DFT results

According to r2SCAN, for the best-conducting or the mean polarisation, Au2SbP2 (C2/m) has a ħω at interband Im ε = 1 (best-conducting or mean polarization) of 0.32 eV.
At the r²SCAN level, Na3Cu3N2 (R32) shows a calculated density of 3.56 g/cm^3 and a cohesive energy per atom of 3.05 eV atom⁻¹.